{"compound": "Al-substituting W at the [001] symmetric tilt Σ5 (310) grain boundary in CsCl-type IrAl", "system": "A = 0.85 nm² per solute", "method": "RPBE", "remark": "not checked against measurements", "ΔE_seg for the lowest-energy segregation site, bulk IrAl substitutional reference (negative = attractive) [eV]": -2.04}
{"compound": "NH2/NH-terminated β-Si3N4(0001) (6.0 NH2 nm⁻², 6.0 NH nm⁻²)", "system": "band of the rock of NH2 bonded to Mo (one mode per cell) at the reacting site after the step N-MoF5* + NH3 → N-MoF4(NH2)* + HF (earlier: MoF6 binds at N-H and loses F as HF; one surface proton had also moved), in-plane cell area of 1.5 nm²", "method": "DFT (PBEsol)", "remark": "not checked against measurements; the product may have lower forms; rough, from few k-points", "infrared intensity per cell, sum of the two in-plane polarizations [km/mol]": 3.3}
{"compound": "a-InGaZnO4 at a low density of 4.75 g/cm³", "system": "O atom (neighbours Zn at 1.95 Å (which has 4 O), In at 2.09 Å (5 O), In at 2.09 Å (3 O); 3.78 Å from the defect) at an O vacancy holding one H (charge 0; as H on metal; the missing O was bonded to 2 In and 1 Ga; nearest metals Ga at 1.7 Å, In at 1.9 Å, Ga at 3.3 Å, In at 3.4 Å and Zn at 3.7 Å)", "method": "r2SCAN meta-GGA", "remark": "not checked against measurements; a learned potential made the glass; this form is never the stable one in HSE06", "¹⁷O Fermi contact term [MHz]": -83.0, "principal ¹⁷O hyperfine coupling constant of smallest magnitude [MHz]": -71.0, "¹⁷O hyperfine principal value (intermediate in magnitude) [MHz]": -72.0, "oxygen-17 principal hyperfine parameter A of largest magnitude [MHz]": -105}
{"compound": "breaking of the Si-N bond by HF2⁻(aq) in SiN_x modeled as the cluster Si(OH)2F-NHSiH3", "system": "3 added explicit waters, c(etchant) = 1 mol/L, along the associative path", "method": "ωB97M-V/SMD//B3LYP-D4", "remark": "this method missed its lab check", "electronic energy ΔE of the prereaction complex referenced to the free reactants [kJ mol⁻¹]": -56.7, "electronic energy change from the isolated reactants to the first TS (silicon–fluorine bond formation and hydrogen transfer) [kJ mol⁻¹]": -32.8, "Eel(INT1, adduct) − Eel(separated reactants) [kJ mol⁻¹]": -74.5, "electronic energy of the transition state involving 2 hydrogen transfers (TS2) referenced to the infinitely separated reactants [kJ mol⁻¹]": -42.5, "Eel(INT2, adduct) − Eel(separated reactants) [kJ mol⁻¹]": -84.3, "electronic energy of the silicon–nitrogen bond cleavage transition state (TS3) referenced to the infinitely separated reactants [kJ mol⁻¹]": -77.7}
{"compound": "Sb(OEt)3 adsorbed on α-cristobalite SiO2(101) with 4.9 single silanols per nm²", "system": "intact molecule, surface coverage 0.61 nm^-2", "method": "r2SCAN+rVV10", "minimum H-bond length, surface O-H···O (H···acceptor distance) [angstrom]": 1.67, "largest Sb-O bond length change upon adsorption [angstrom]": 0.043, "largest C-O bond length change upon adsorption [angstrom]": 0.017}
{"compound": "Ru(cyclo[C(CHCH3)CHCHCHCH]) adsorbed on Ru(0001)", "method": "optB88-vdW//rev-vdW-DF2", "remark": "the same calculation in rev-vdW-DF2 missed its lab check", "formation energy relative to Ru(s), CH4(g) and H2(g) [eV]": 6.42}
{"compound": "isolated He⁰–Na⁰ atom pair", "system": "energies in the center-of-mass system, collision at zero impact parameter, lowest state found", "method": "scalar-relativistic MP2", "remark": "not checked against measurements", "r_min at 1000 eV [angstrom]": 0.1461, "r_min at 3000 eV [angstrom]": 0.0699}
{"compound": "Mo(N(CH3)2) adsorbed on Mo(110) precovered with 10.7 O per nm²", "system": "1.12 nm² cell", "method": "rev-vdW-DF2", "remark": "the layer rearranges into a higher form than its reference, and a lower one may exist; the layer has a lower arrangement that the search missed", "max. C-N bond length (adsorbate) [angstrom]": 1.48}
{"compound": "the aqueous cleavage of the Ge-Ge bond of GeH(OH)2-GeH3 (a cluster model of germanium) by F⁻", "system": "3 further explicit waters, etchant at 1 mol/L, associative path", "method": "r2SCAN-D4/SMD//B3LYP-D4", "remark": "this method missed its lab check; the change with temperature is unreliable; ωB97M-V's barriers for Ge and SiGe are far above those from measured etch rates", "decadic logarithm of the Eyring–Polanyi rate per bond in s⁻¹ at 80 °C with etchant at 1 mol dm⁻³": -4.6}
{"compound": "bare AlN(10-10)", "system": "intact adsorbed InMe3, coverage 1.08 per nm²", "method": "r2SCAN on r2SCAN+rVV10 geometries", "remark": "partly dissociated, with a bond stretched by over 18%; at best metastable, as a reacted form is lower", "vacuum level (VL) shift due to the adsorbate, referenced to the adsorbate-free surface [eV]": -0.41}
{"compound": "HfBr4 adsorbed on the clean Cu(111) surface", "system": "intact molecule, surface coverage 1.14 nm^-2", "method": "rev-vdW-DF2", "remark": "the same calculation in r2SCAN+rVV10 missed its lab check", "energy of adsorption, negative when adsorption is favorable [eV]": -1.27}
{"compound": "gaseous SeOF3⁺", "system": "cation of: trifluorooxoselenium", "method": "ωB97M-V//ωB97X-D3(BJ)", "spin multiplicity of the ground state": 1}